First-principles data

crystal; symmetry; system; method; remark; result
HfZrO4 (hafnium zirconate); Pc; complex formed by a substitutional F impurity at the O site and a substitutional La impurity at the Hf site, polar orthorhombic phase, Hf and Zr in alternate (001) planes, charge -1, spin 1/2, on the O site with 1 Hf and 2 Zr at a mean 2.11 Å, about C1 symmetry, nucleus: O with 2 Zr at 2.14 to 2.15 Å and 2 Hf at 2.14 to 2.19 Å, 2.15 Å from the atom with the most spin; r²SCAN on HSE06 geometries; -; "quadrupole coupling eQVzz/h of ¹⁷O -0.81 MHz; net spin on the atom (in its Voronoi cell) 0.085 electrons"
anatase titanium(IV) oxide; -; substitutional Co impurity at the Ti site, charge -2, spin 3/2, about C2 symmetry, nucleus: O with 2 Ti at 1.83 to 1.91 Å and 1 Co at 2.03 Å, 2.03 Å from the atom with the most spin, mean of 2 alike; r²SCAN on HSE06 geometries; -; "quadrupole coupling eQVzz/h of ¹⁷O -1.03 MHz; net spin on the atom (in its Voronoi cell) 0.036 electrons"
baddeleyite (zirconium(IV) oxide); -; substitutional Pt impurity at the Zr site, charge +2, spin 1, about C1 symmetry, nucleus: O with 3 Zr at 2.05 to 2.20 Å, 2.76 Å from the atom with the most spin; DD-PBE0 on HSE06 geometries; "a lower, rearranged state exists; the sign means little, as η is near 1"; quadrupole coupling eQVzz/h of ¹⁷O 1.15 MHz
corundum (aluminum(III) oxide); -; complex formed by a substitutional C impurity at the Al site and a substitutional C impurity at the O site, charge 0, spin 1/2, about C1 symmetry, nucleus: O with 1 C at 1.36 Å and 3 Al at 1.93 to 2.23 Å, 2.36 Å from the atom with the most spin; r²SCAN on HSE06 geometries; -; "quadrupole coupling eQVzz/h of ¹⁷O -8.69 MHz; net spin on the atom (in its Voronoi cell) 0.023 electrons"
monoclinic HfO2; P21/c; In on Hf's site next to Nb on Hf's site, charge +1, spin 1/2, about C1 symmetry, nucleus: O with 3 Hf at 2.04 to 2.19 Å, 2.71 Å from the atom with the most spin; PBEsol on HSE06 geometries; the sign means little, as η is near 1; quadrupole coupling eQVzz/h of ¹⁷O -1.48 MHz
bixbyite yttrium sesquioxide; -; substitutional Si impurity at the Y site, charge 0, spin 1/2, on the Y site with 6 O at a mean 2.28 Å, about C1 symmetry, nucleus: O with 4 Y at 2.21 to 2.30 Å, 4.17 Å from the atom with the most spin; PBEsol on HSE06 geometries; "this charge is never the stable one; the sign means little, as η is near 1"; quadrupole coupling eQVzz/h of ¹⁷O 0.84 MHz